Computed values

* Ti at the Σ5 (001) twist grain boundary in bcc Mo, most open Mo substitutional site, solute coverage 1/0.99 nm⁻²: DFT (r2SCAN) (remark: this method missed its lab check) segregation energy relative to a substitutional site in bulk Mo (negative = favorable segregation) 0.11 eV